Calculated properties

crystal & space group & case & theory & remark & result \\
\hline
β-gallia & C2/m & Ge–O complex (Ge_Ga–O_i), charge -1, on the Ga site with 4 O at 1.84 to 1.87 Å, atom: O with 1 Ge at 1.81 Å, 2 Ga at 1.92 to 2.04 Å and 2 O at 2.30 to 2.33 Å, part of the defect & HSE06 ΔSCF on r2SCAN geometries & such values missed their lab check & O 1s core-level binding energy shift relative to the average over O sites in the perfect crystal -1.92 eV \\
a-InGaZnO4 (cooling rate 3 K/ps) & - & O atom (neighbours In at 2.08 Å (which has 5 O), In at 2.10 Å (4 O), In at 2.17 Å (6 O); 2.85 Å from the defect) at an O vacancy (charge 0; the missing O was bonded to 1 In, 1 Ga and 2 Zn; nearest metals Ga at 1.7 Å, Zn at 1.7 Å, In at 2.6 Å, Zn at 2.8 Å and Ga at 3.7 Å) & LAK ΔSCF on r2SCAN geometries & not checked against measurements; a learned potential made the glass & O 1s core-level shift (CLS) from the mean O binding energy in the pristine film -0.51 eV \\
a-InGaZnO (In:Ga:Zn = 2:2:1) & - & O atom (of a hydroxyl; neighbours In at 2.24 Å (which has 5 O), In at 2.25 Å (6 O), In at 2.37 Å (6 O); H at 0.993 Å; 0.99 Å from the defect) at interstitial H (charge -1; as a hydroxyl; nearest metals In at 2.6 Å, In at 2.8 Å, In at 2.9 Å, Ga at 3.0 Å and In at 3.1 Å) & HSE06 ΔSCF on r2SCAN geometries & a learned potential made the glass; the structure isn't a minimum in HSE06; metals trap two of the electrons, and in HSE06 such forms are almost never as stable as charge +1; includes a lasting rearrangement of the glass; without the cell's charged background, about 0.2 eV higher per unit of positive charge & O 1s core-level shift (CLS) from the mean O binding energy in the pristine film 1.09 eV \\
m-HfO2(001)/a-SiO2 heterostructure & - & O atom (bonded to 1 Si at 1.65 Å and 2 Hf at 2.09 to 2.12 Å; 2.4 Å from the defect's centre; 0.2 Å into the monoclinic HfO2 from the interface) at an O vacancy (charge 0; 2.6 Å into the monoclinic HfO2 from the interface) in a stack & HSE06 ΔSCF & atoms' shifts narrowly missed their lab check; one small model of the interface & O 1s binding energy shift with respect to the average peak position within the monoclinic HfO2 without the defect 0.51 eV \\
a-InGaZnO (In:Ga:Zn = 3:1:1) & - & O atom (of a hydroxyl; neighbours Zn at 1.99 Å (which has 4 O), In at 2.13 Å (5 O), Zn at 2.41 Å (5 O); H at 1.000 Å; 1.0 Å from the defect) at interstitial H (charge +1; as a hydroxyl; nearest metals Zn at 2.4 Å, Zn at 2.4 Å, In at 2.6 Å, Zn at 2.8 Å and Zn at 2.9 Å) & HSE06 ΔSCF on r2SCAN geometries & a learned potential made the glass; without the cell's charged background, about 0.2 eV higher per unit of positive charge & O 1s core-level shift (CLS) from the mean O binding energy in the pristine film 1.37 eV \\
zinc(II) oxide & - & In–Mg complex (In_Zn–Mg_Zn), charge +1, atom: O with 1 Mg at 1.99 Å, 2 Zn at 2.01 Å and 1 In at 2.06 Å, 2.0 Å from the defect & r2SCAN ΔSCF & such values missed their lab check & O 1s XPS chemical shift relative to the defect-free host 0.78 eV; O 1s BE shift due to initial-state effects, relative to the perfect lattice 0.70 eV; final-state contribution to the O 1s core-level shift relative to the perfect crystal 0.08 eV \\
adsorbate-free Ru (0001) facet & - & O atom (bonded to 3 Ru of the surface) of the adsorbed product of the step OMe* → O* + CH3* (earlier: OMe is adsorbed alone), 0.99 nm⁻² coverage & RPBE ΔSCF on r2SCAN+rVV10 geometries & not checked against measurements; the product may have lower forms & core-level O 1s binding-energy shift (relative to O bonded to H and C in gaseous MeOH, after adding the adsorbate-free surface's work function) -3.77 eV \\
a-Al2O3-coated a-SiO2 & - & O atom (bonded to 1 Si at 1.60 Å and 1 Al at 1.73 Å with an angle of 109°; 4.7 Å from the defect's centre; 0.5 Å into the amorphous Al2O3 from the interface) at an O vacancy (charge 0; 1.7 Å into the amorphous SiO2 from the interface) in a stack & r2SCAN ΔSCF on HSE06 geometries & atoms' shifts narrowly missed their lab check; one small model of the interface & O 1s BE shift (reference: mean peak position inside the amorphous Al2O3, defect absent) -0.52 eV \\
SiO2 on Si0.75Ge0.25(001) pseudomorphic to Si & - & O atom (bonded to 2 Si at 1.65 Å with an angle of 147°; 4.2 Å from the defect's centre; 0.2 Å into the Si0.75Ge0.25 from the interface) at interstitial H (charge -1; 0.2 Å into the amorphous SiO2 from the interface) in a stack & PBEsol ΔSCF on HSE06 geometries & atoms' shifts narrowly missed their lab check; one small model of the interface; the alloy is an ordered stand-in; includes this model's interface dipole & O 1s BE shift (reference: mean peak position inside the amorphous SiO2, defect absent) -1.51 eV; initial-state term of the O 1s XPS chemical shift, measured from the mean peak position within the amorphous SiO2 layer of the model without the defect -0.12 eV; screening contribution to the O 1s binding-energy shift with respect to the average inside the a-SiO2 without the defect -1.39 eV \\
α-quartz SiO2 & P3221 & S on O's site, charge +2, atom: O with 1 S at 1.78 Å and 2 Si at 1.80 to 1.86 Å, 1.8 Å from the defect & HSE06 ΔSCF on r2SCAN geometries & such values missed their lab check; metastable, as the same atoms form a lower defect & O 1s XPS chemical shift relative to the defect-free host 4.21 eV \\
bare TiN(100) & - & O atom (in OH; bonded to H, and to Ti of the surface; donating an H bond to O; one of 2 alike) of reacted H2O2 (split into 2 × OH (on Ti)), coverage 0.86 per nm² & PBEsol ΔSCF on r2SCAN+rVV10 geometries & not checked against measurements; other products may be lower & O 1s core-level shift (CLS) referenced to gas-phase H2O2 (O bonded to H and O) after addition of the adsorbate-free substrate's work function -7.49 eV \\
Al2O3/cation-terminated In0.5Ga0.5As(001) & - & O atom (bonded to 2 Al at 1.78 to 1.90 Å and 1 In at 2.05 Å; 4.7 Å from the defect's centre; 1.4 Å into the amorphous Al2O3 from the interface) at an O vacancy (charge 0; 4.5 Å into the amorphous Al2O3 from the interface) in a stack & HSE06 ΔSCF & atoms' shifts narrowly missed their lab check; one small model of the interface; the alloy is an ordered stand-in & O 1s CLS vs. the same atom with the defect absent -0.04 eV \\
a-InGaZnO (In:Ga:Zn = 4:2:3) & - & O atom (neighbours Ga at 1.86 Å (which has 4 O), Ga at 1.94 Å (6 O), Zn at 1.98 Å (4 O), In at 2.40 Å (6 O); 3.49 Å from the defect) at interstitial H (charge -1; as H on metal; nearest metals Zn at 1.7 Å, In at 2.0 Å, Ga at 2.5 Å, Zn at 3.0 Å and In at 3.1 Å) & r2SCAN ΔSCF & not checked against measurements; a learned potential made the glass; usually not the lowest form at this charge; includes a lasting rearrangement of the glass; without the cell's charged background, about 0.2 eV higher per unit of positive charge & O 1s core-level shift (CLS) from the mean O binding energy in the pristine film 0.36 eV \\
SiO2/Si(001) (model 3) & - & O atom (bonded to 2 Si at 1.63 to 1.65 Å with an angle of 129°; 1.6 Å from the defect's centre; 0.4 Å into the amorphous SiO2 from the interface) at a regular Si-Si bond with added 2 H (charge 0; 0.6 Å into the Si from the interface) in a stack & r2SCAN ΔSCF on HSE06 geometries & atoms' shifts narrowly missed their lab check; one small model of the interface; atoms move off their sites; a lower structure may be missing & O 1s CLS vs. the same atom with the defect absent -0.02 eV \\
Hf0.5Zr0.5O2/SiO2 on Si(001) & - & mean line of the regular O atoms inside the amorphous Hf0.5Zr0.5O2 in a stack & HSE06 ΔSCF & one small model of the interface; includes this model's interface dipole & ΔEB(O 1s) relative to the average inside the amorphous SiO2 on the upper channel face -1.46 eV \\
bare AlN(10-10) & - & O atom (in C5H7O2; bonded to C, and to Al of the surface; O-C 1.41 Å, O-surface Al 1.76 Å) of reacted acetylacetone (enol) (split into C5H7O2 (on Al and N) and H (on N)), coverage 1.08 per nm² & HSE06 ΔSCF on r2SCAN+rVV10 geometries & not checked against measurements; other products may be lower & O 1s BE shift (ref. C-bonded O in Hacac gas) -1.89 eV \\
amorphous In-Ga-Zn oxide (In:Ga:Zn = 10:1:1) & - & O atom (neighbours In at 2.12 Å (which has 5 O), In at 2.18 Å (6 O), In at 2.26 Å (6 O); 2.78 Å from the defect) at interstitial H (charge -1; as H on metal; nearest metals In at 1.9 Å, In at 2.3 Å, In at 2.9 Å, Ga at 3.1 Å and Ga at 3.4 Å) & LAK ΔSCF on r2SCAN geometries & not checked against measurements; a learned potential made the glass; usually not the lowest form at this charge; without the cell's charged background, about 0.2 eV higher per unit of positive charge & O 1s core-level shift (CLS) from the mean O binding energy in the pristine film -0.41 eV \\
m-hafnium dioxide & - & F dopant on an O site (F_O), charge -1, on the O site with 3 Hf at 2.04 to 2.14 Å, atom: O with 3 Hf at 2.02 to 2.12 Å, 2.7 Å from the defect & HSE06 ΔSCF on r2SCAN geometries & such values missed their lab check & O 1s binding energy shift with respect to the corresponding site in the pristine bulk -0.55 eV; O 1s core-level binding energy shift relative to the average over O sites in the perfect crystal -0.81 eV \\
amorphous In-Ga-Zn oxide (In:Ga:Zn = 1:3:6) & - & O atom (neighbours Ga at 1.84 Å (which has 4 O), Zn at 1.89 Å (3 O), In at 2.06 Å (5 O); 2.56 Å from the defect) at an O vacancy (charge +2; the missing O was bonded to 1 In and 3 Zn; nearest metals Zn at 2.2 Å, In at 2.4 Å, Zn at 2.8 Å, Ga at 3.0 Å and Zn at 3.0 Å) & LAK ΔSCF on r2SCAN geometries & not checked against measurements; a learned potential made the glass; without the cell's charged background, about 0.2 eV higher per unit of positive charge & O 1s core-level shift (CLS) from the mean O binding energy in the pristine film 0.31 eV \\
amorphous In-Zn oxide (In:Zn = 1:1) & - & O atom (of a hydroxyl; neighbours In at 2.09 Å (which has 5 O), Zn at 2.21 Å (5 O), In at 2.24 Å (6 O); H at 1.005 Å; 1.0 Å from the defect) at interstitial H (charge +1; as a hydroxyl; nearest metals In at 2.5 Å, In at 2.7 Å, In at 2.7 Å, Zn at 2.8 Å and Zn at 2.9 Å) & HSE06 ΔSCF on r2SCAN geometries & a learned potential made the glass; includes a lasting rearrangement of the glass; without the cell's charged background, about 0.2 eV higher per unit of positive charge & O 1s core-level shift (CLS) from the mean O binding energy in the pristine film 1.49 eV \\
a-InGaZnO (In:Ga:Zn = 1:4:1) & - & O atom (of a hydroxyl; neighbours Ga at 1.86 Å (which has 4 O), In at 2.11 Å (5 O); H at 0.994 Å; 0.99 Å from the defect) at interstitial H (charge -1; as a hydroxyl; nearest metals Ga at 2.4 Å, In at 2.4 Å, Ga at 2.6 Å, Ga at 2.7 Å and Ga at 3.3 Å) & r2SCAN ΔSCF & a learned potential made the glass; metals trap two of the electrons, and in HSE06 such forms are almost never as stable as charge +1; includes a lasting rearrangement of the glass; without the cell's charged background, about 0.2 eV higher per unit of positive charge & O 1s core-level shift (CLS) from the mean O binding energy in the pristine film 1.38 eV \\
Mo(110)-(2×1)-O (θ = 1/2, 3-fold hollow sites) & - & O atom (bonded to C, and to 2 Mo of the surface) of intact adsorbed benzaldehyde, 0.89 nm⁻² coverage & PBEsol ΔSCF on r2SCAN+rVV10 geometries & not checked against measurements & core-level O 1s binding-energy shift (relative to O bonded to C in gaseous benzaldehyde, after adding the adsorbate-free surface's work function) -1.23 eV \\
GeO2/Ge(110) stack & - & O atom (bonded to 2 Ge at 1.74 to 1.79 Å with an angle of 132°; 0.1 Å into the amorphous GeO2 from the interface) in a stack & r2SCAN ΔSCF on HSE06 geometries & atoms' shifts narrowly missed their lab check; one small model of the interface & O 1s core-electron binding energy shift (ΔCEBE), with the a-GeO2 interior average set to zero -0.79 eV \\
non-crystalline In-Ga oxide of metal composition In:Ga = 1:5 & - & O atom (neighbours Ga at 1.83 Å (which has 5 O), Ga at 1.89 Å (4 O), Ga at 1.99 Å (6 O)), quenched sample no. 2, free of defects & HSE06 ΔSCF on r2SCAN geometries & not checked against measurements; a learned potential made the glass & O 1s core-level shift (CLS) from the mean O binding energy in the pristine film -0.35 eV \\
a-Al2O3-coated a-InGaZnO4 & - & O atom (bonded to 1 H at 0.98 Å, 1 Ga at 1.91 Å and 1 Zn at 1.92 Å; bonded to the added H; 1.7 Å into the amorphous InGaZnO4 from the interface) at an O vacancy with added 2 H (charge +4; 1.8 Å into the amorphous InGaZnO4 from the interface) in a stack & PBEsol ΔSCF on HSE06 geometries & atoms' shifts narrowly missed their lab check; one small model of the interface; includes a wider rearrangement of the stack; atoms move off their sites; the passivant doesn't stay bonded at the defect; the defect has rebonded away from its first site & O 1s CLS vs. the same atom with the defect absent 3.07 eV; ΔEB^initial(O 1s) vs. the same atom without the defect 2.54 eV; final-state (screening) contribution to the O 1s binding energy shift relative to the same atom in the defect-free structure 0.53 eV \\
non-crystalline In-Ga oxide of metal composition In:Ga = 1:2 & - & O atom (of a hydroxyl; neighbours Ga at 1.92 Å (which has 5 O), In at 2.27 Å (6 O); H at 0.978 Å; 0.98 Å from the defect) at interstitial H (charge -1; as a hydroxyl; nearest metals Ga at 2.3 Å, Ga at 2.6 Å, Ga at 2.7 Å, In at 2.8 Å and Ga at 3.1 Å) & LAK ΔSCF on r2SCAN geometries & a learned potential made the glass; metals trap two of the electrons, and in HSE06 such forms are almost never as stable as charge +1; includes a lasting rearrangement of the glass; without the cell's charged background, about 0.2 eV higher per unit of positive charge & O 1s core-level shift (CLS) from the mean O binding energy in the pristine film 0.71 eV \\
HfO2 on In-terminated InAs(001) & - & O atom (bonded to 3 Hf at 2.13 to 2.40 Å and 1 In at 2.19 Å; 1.6 Å into the amorphous HfO2 from the interface) in a stack & r2SCAN ΔSCF on HSE06 geometries & atoms' shifts narrowly missed their lab check; one small model of the interface & O 1s core-electron binding energy shift (ΔCEBE), with the a-HfO2 interior average set to zero 0.11 eV \\
amorphous In-Ga-Zn oxide (In:Ga:Zn = 2:1:1) & - & O atom (neighbours Ga at 1.83 Å (which has 4 O), Zn at 1.94 Å (4 O), In at 2.10 Å (5 O); 3.05 Å from the defect) at an O vacancy (charge +2; the missing O was bonded to 1 In, 2 Ga and 1 Zn; nearest metals Ga at 2.1 Å, Ga at 2.2 Å, In at 2.7 Å, Ga at 3.0 Å and Zn at 3.1 Å) & HSE06 ΔSCF on r2SCAN geometries & not checked against measurements; a learned potential made the glass; includes a lasting rearrangement of the glass; without the cell's charged background, about 0.2 eV higher per unit of positive charge & O 1s core-level shift (CLS) from the mean O binding energy in the pristine film 0.34 eV \\
monoclinic zirconium oxide & P21/c & F–vacancy complex (F_O–V_O), charge +1, on the O site with 4 Zr at 2.15 to 2.27 Å and the O site with 3 Zr at 2.05 to 2.16 Å, atom: O with 4 Zr at 2.13 to 2.33 Å, 2.6 Å from the defect & r2SCAN ΔSCF & such values missed their lab check & O 1s binding energy shift with respect to the corresponding site in the pristine bulk 0.37 eV; O 1s core-level binding energy shift relative to the average over O sites in the perfect crystal 0.60 eV; initial-state contribution to the O 1s core-level shift relative to the same site in the perfect crystal 0.44 eV; core-hole screening component of the oxygen 1s XPS chemical shift vs. the same crystallographic site in the defect-free crystal -0.07 eV \\
a-HfO2/a-SiO2 between TiN(001) electrodes with 1.7 extra O atoms per nm² & - & O atom (bonded to 3 Hf at 2.06 to 2.15 Å; 3.6 Å from the defect's centre; 4.5 Å into the amorphous HfO2 from the electrode's outer plane) at Ti on Hf's site (2.1 Å into the amorphous HfO2 from the electrode's outer plane) in a stack & LAK ΔSCF on r2SCAN geometries & atoms' shifts narrowly missed their lab check; one small model of the interface; includes a wider rearrangement of the stack & O 1s CLS vs. the same atom with the defect absent 0.39 eV \\
α-aluminium oxide & - & Au dopant on an Al site (Au_Al), charge -2, atom: O with 3 Al at 1.78 to 1.87 Å, 2.7 Å from the defect & HSE06 ΔSCF on r2SCAN geometries & such values missed their lab check & O 1s XPS chemical shift relative to the defect-free host -1.74 eV \\
Ir(111) with a quarter monolayer of O adsorbed at fcc hollows in a (2×2) pattern & - & O atom (bonded to C, and to Ir of the surface) of intact adsorbed acetic acid, 0.98 nm⁻² coverage & r2SCAN ΔSCF on r2SCAN+rVV10 geometries & not checked against measurements; at best metastable, as a reacted form is lower & chemical shift of the oxygen 1s binding energy relative to oxygen bonded to carbon in AcOH vapour, corrected by adding the work function of the adsorbate-free surface -0.48 eV; O 1s BE shift, initial-state part (adsorbate-free surface WF added, reference: O bonded to C in gas-phase AcOH) 2.47 eV; core-hole screening part of the O 1s CLS relative to O bonded to C in an isolated AcOH molecule, with the pre-adsorption surface work function added to the binding energy -2.95 eV \\